First-principles data

r2SCAN+rVV10 gives Cd(OH)Cl (cadmium hydroxychloride) in No. 160 a calculated band-gap energy of 3.1 eV.
r2SCAN+rVV10 predicts that Zn3As2S2 in No. 141 has a compression modulus of 74 GPa.
r2SCAN gives Zr2Au2N in No. 166 a mean atomic volume of 17 Å^3/atom.
a hydrogen-like model (on r2SCAN+rVV10's band mass) gives Se on As's site in CuAu-I ordered InGaAs2 in P-4m2 (remark: a hydrogen-like estimate) a donor ionisation energy (E_C − E_D) of 0.00 eV and an energy separation between the deepest defect level and the nearest band edge of 0.00 eV.